crystal & symmetry & functional & result \\
\hline
TlMnScBr6 & P-31c & r2SCAN+U+rVV10 & sizes of spin moments (with spin-orbit coupling, Mn) 4.55 μB \\
cubic BiCuF$_6$ & Fm-3m & r2SCAN & sizes of spin moments (with spin-orbit coupling, Cu) 1.11 μB \\
triclinic Ni$_2$Pt & P1 & r2SCAN & sizes of spin moments (with spin-orbit coupling, Pt) 0.30 μB; net spin moment (with spin-orbit coupling) 1.92 μB per formula unit \\
tetragonal WMnRh$_2$ & P4/mmm & r2SCAN & sizes of spin moments (with spin-orbit coupling, W) 0.67 μB; sizes of spin moments (with spin-orbit coupling, Mn) 3.36 μB; net spin moment (with spin-orbit coupling) 2.64 μB per formula unit \\
orthorhombic BiMnGaO$_5$ & Pbam & r2SCAN+U & sizes of spin moments (with spin-orbit coupling, Mn) 2.59 μB \\
BaNp2F8 & C2/m & r2SCAN & sizes of spin moments (with spin-orbit coupling, Np) 3.36 μB \\
triclinic AgCuPuS$_3$ & P-1 & r2SCAN & sizes of spin moments (with spin-orbit coupling, Cu) 0.19 μB; sizes of spin moments (with spin-orbit coupling, Pu) 4.05 μB; sizes of spin moments (with spin-orbit coupling, S) 0.10 μB; net spin moment (with spin-orbit coupling) 3.86 μB per formula unit \\
tetragonal Ir$_2$CrGe & I4/mmm & r2SCAN & sizes of spin moments (with spin-orbit coupling, Cr) 2.66 μB \\
rhombohedral Mn$_3$InI$_8$ & R-3m & r2SCAN+U+rVV10 & sizes of spin moments (with spin-orbit coupling, Mn) 4.63 μB; net spin moment (with spin-orbit coupling) 14.76 μB per formula unit \\
EuNpN3 & Imma & r2SCAN & sizes of spin moments (with spin-orbit coupling, Eu) 6.26 μB; sizes of spin moments (with spin-orbit coupling, Np) 0.94 μB; sizes of spin moments (with spin-orbit coupling, N) 0.16 μB; net spin moment (with spin-orbit coupling) 7.15 μB per formula unit \\
Li2AgHgF8 & P-1 & r2SCAN & sizes of spin moments (with spin-orbit coupling, Hg) 0.31 μB \\
Li2CeAcTe4 & P2/m & r2SCAN+rVV10 & sizes of spin moments (with spin-orbit coupling, Ce) 1.04 μB \\
orthorhombic Ba$_2$InTiTe$_5$ & Cmc2$_1$ & r2SCAN+rVV10 & sizes of spin moments (with spin-orbit coupling, Ti) 0.96 μB \\
monoclinic C$_6$H$_{18}$Cl$_4$P$_2$Re & P2$_1$/c & r2SCAN+rVV10 & sizes of spin moments (with spin-orbit coupling, Re) 1.66 μB; net spin moment (with spin-orbit coupling) 2.94 μB per formula unit \\
Rb2Pa2NpSe6 & C2/m & r2SCAN+rVV10 & sizes of spin moments (with spin-orbit coupling, Pa) 1.12 μB; sizes of spin moments (with spin-orbit coupling, Np) 3.61 μB \\
RbK3Np2Te6 & C2/m & r2SCAN+rVV10 & sizes of spin moments (with spin-orbit coupling, Np) 3.08 μB \\
orthorhombic LiTlUSe$_3$ & Cmcm & r2SCAN+rVV10 & sizes of spin moments (with spin-orbit coupling, U) 1.86 μB \\
tetragonal Ba$_2$CuPuO$_6$ & I4/m & r2SCAN & sizes of spin moments (with spin-orbit coupling, Cu) 0.60 μB; sizes of spin moments (with spin-orbit coupling, Pu) 0.19 μB \\
orthorhombic MgW$_2$O$_6$ & Pmn2$_1$ & r2SCAN+U & sizes of spin moments (with spin-orbit coupling, W) 0.38 μB \\
triclinic Ag$_2$PbPuBr$_8$ & P-1 & r2SCAN+rVV10 & sizes of spin moments (with spin-orbit coupling, Pu) 3.87 μB; net spin moment (with spin-orbit coupling) 3.87 μB per formula unit \\
monoclinic Co$_2$Ni$_2$Ir$_5$ & C2/m & r2SCAN & sizes of spin moments (with spin-orbit coupling, Co) 2.05 μB; sizes of spin moments (with spin-orbit coupling, Ni) 0.74 μB; net spin moment (with spin-orbit coupling) 6.67 μB per formula unit \\
AgHg(SO4)2 & C2/m & r2SCAN & sizes of spin moments (with spin-orbit coupling, Ag) 0.44 μB \\
monoclinic UPu$_2$HfN$_4$ & P2/m & r2SCAN & sizes of spin moments (with spin-orbit coupling, U) 0.39 μB; net spin moment (with spin-orbit coupling) 9.59 μB per formula unit \\
orthorhombic V$_2$PdPt$_3$ & Pmm2 & r2SCAN & sizes of spin moments (with spin-orbit coupling, V) 1.19 μB \\
MnVWO6 & P-1 & r2SCAN+U & sizes of spin moments (with spin-orbit coupling, Mn) 4.23 μB; sizes of spin moments (with spin-orbit coupling, V) 0.77 μB \\
anti-Th3P4-type Y$_4$Sb$_3$ & - & r2SCAN+rVV10 & sizes of spin moments (with spin-orbit coupling, Y) 0.29 μB; net spin moment (with spin-orbit coupling) 2.52 μB per formula unit \\
monoclinic Li$_2$Pb$_3$NpSe$_6$ & C2/m & r2SCAN+rVV10 & sizes of spin moments (with spin-orbit coupling, Np) 2.92 μB \\
SrPuO2Br & P21/m & r2SCAN+U & sizes of spin moments (with spin-orbit coupling, Pu) 4.01 μB \\
tetragonal Ti$_2$FeNiPt$_2$Al$_2$ & P-4m2 & r2SCAN & sizes of spin moments (with spin-orbit coupling, Fe) 2.14 μB \\
monoclinic Pa$_2$Np$_2$S$_7$ & Cm & r2SCAN & sizes of spin moments (with spin-orbit coupling, Pa) 0.65 μB; sizes of spin moments (with spin-orbit coupling, Np) 3.45 μB \\
Ba4PuRu3O12 & R-3m & r2SCAN+U & sizes of spin moments (with spin-orbit coupling, Pu) 3.24 μB; net spin moment (with spin-orbit coupling) 0.16 μB per formula unit \\
Tl2CrV2Se6 & C2/m & r2SCAN & sizes of spin moments (with spin-orbit coupling, Cr) 2.91 μB; sizes of spin moments (with spin-orbit coupling, V) 1.72 μB; net spin moment (with spin-orbit coupling) 6.07 μB per formula unit \\